{"compound": "dehydrogenation of CH3OH* to CH3O* by adsorbed N,N'-dimethylacetamidinate to form the adsorbed amidine on Rh(111)", "system": "HMe-amd: N,N'-dimethylacetamidine, Me-amd: N,N'-dimethylacetamidinate", "method": "RPBE//rev-vdW-DF2", "activation barrier from the separately adsorbed reactants [eV]": 0.66}
{"compound": "reaction Ru(Cp)* + O* → Ru(cyclo[CCHCHCHCH])* + OH* on Ru(0001)", "method": "rev-vdW-DF2", "remark": "this method missed its lab check", "activation barrier from the separately adsorbed reactants [eV]": 1.83}
{"compound": "the reaction IrF2* + H* → IrF* + HF* on Ir(111)", "method": "optB88-vdW//rev-vdW-DF2", "remark": "the same calculation in rev-vdW-DF2 missed its lab check", "activation barrier from the separately adsorbed reactants [eV]": 0.32}
{"compound": "surface reaction MoO2Cl2* + H* ⟶ MoO2Cl* + HCl* on the Mo(321) slab", "method": "optB88-vdW//rev-vdW-DF2", "remark": "the same calculation in rev-vdW-DF2 missed its lab check; probably too high; only an estimate, as no saddle converged", "activation barrier from the separately adsorbed reactants [eV]": 2.66}
{"compound": "reaction Pt(CH3)2(cod)* + H* → Pt(CH3)(cod)* + CH4* on Si-terminated PtSi(011) (axes b < a < c)", "system": "cod: 1,5-cyclooctadiene", "method": "RPBE//rev-vdW-DF2", "activation barrier from the separately adsorbed reactants [eV]": 0.97}
{"compound": "the reaction NH3* + F* → NH2* + HF* on Cu(111)", "method": "r²SCAN+rVV10//rev-vdW-DF2", "remark": "the same calculation in rev-vdW-DF2 missed its lab check; the top lies below the separated reactants or products", "activation barrier from the separately adsorbed reactants [eV]": 0.88}